Calculated properties

NiIrSbO₆ [P4₂nm, no. 102] by r²SCAN+U => energy above hull (E_hull) 34 meV/atom, density 7.97 g/cm³, formation energy E_f calculated with spin–orbit coupling (SOC) -1.309 eV/atom